First-principles data

HSE06 hybrid DFT gives MgAg<sub>2</sub>Sn (space group P4/mmm) a bulk modulus K of 70 GPa.
DFT-LDA gives Hg2ZnSeTe2 (space group I-4m2) a bulk modulus K of 52 GPa.